DFT results

According to WC, PtNiGeSi (space group No. 31) (remark: doubtful: it includes the strain energy of another functional's geometry) has a formation energy per atom of -0.49 eV/atom.